gaseous IrF2; PBE0-D3(BJ); Ir-F distance (centre to ligand): 1.836 Å; intrinsic atomic orbital charge on the central Ir: 1.03 e; Bader charge on the central Ir: 1.20 e
gas-phase ligand-exchange reaction IrF₆ + BCl₃ → IrClF₅ + BCl₂F; ωB97X-D3(BJ); Ir-F distance (reacting bond in the first reactant): 1.83 Å; Ir-F Mayer bond order (reacting bond in the first reactant): 0.96; Hirshfeld charge on the Ir in the first reactant: 0.87 e; B-Cl distance (reacting bond in the second reactant): 1.74 Å; B-Cl Mayer bond order (reacting bond in the second reactant): 1.33; Hirshfeld charge on the B in the second reactant: 0.16 e
reaction intermediate of IrF₆ + SiH(CH₃)₃ → IrHF₅ + SiF(CH₃)₃ (ligand exchange, gas phase), quartet, whose only reacting bonds are the old Ir-F and the new Si-F; ωB97X-D3(BJ); Ir-F distance (bond that the reaction breaks): 2.07 Å; Ir-F Mayer bond order (bond that the reaction breaks): 0.31; Si-H distance (bond that the reaction breaks): 4.46 Å; Si-H Mayer bond order (bond that the reaction breaks): 0.00; Ir-H distance (bond that the reaction forms): 5.75 Å; Ir-H Mayer bond order (bond that the reaction forms): 0.00
reaction intermediate of IrF₆ + Zn(C₂H₅)₂ → Ir(C₂H₅)F₅ + Zn(C₂H₅)F (ligand exchange, gas phase), quartet, whose only reacting bonds are the old Ir-F and the new Zn-F; ωB97X-D3(BJ); Ir-F distance (bond that the reaction breaks): 1.98 Å; Ir-F Mayer bond order (bond that the reaction breaks): 0.48; Zn-C distance (bond that the reaction breaks): 3.83 Å; Zn-C Mayer bond order (bond that the reaction breaks): 0.00; Ir-C distance (bond that the reaction forms): 4.32 Å; Ir-C Mayer bond order (bond that the reaction forms): 0.00
gas-phase proton-transfer reaction IrF₆ + HCOOH → Ir(HCOO)F₅ + HF; ωB97X-D3(BJ); Ir-F distance (reacting bond in the first reactant): 1.83 Å; Ir-F Mayer bond order (reacting bond in the first reactant): 0.96; Hirshfeld charge on the Ir in the first reactant: 0.87 e; H-O distance (reacting bond in the second reactant): 0.97 Å; H-O Mayer bond order (reacting bond in the second reactant): 0.95
the product complex of the gas-phase protolysis IrF6 + HI → IrF5I + HF, quartet; ωB97X-D3(BJ); Ir-F distance (bond that the reaction breaks): 3.47 Å; Ir-F Mayer bond order (bond that the reaction breaks): 0.03; H-I distance (bond that the reaction breaks): 2.87 Å; H-I Mayer bond order (bond that the reaction breaks): 0.00; Ir-I distance (bond that the reaction forms): 2.62 Å; Ir-I Mayer bond order (bond that the reaction forms): 0.73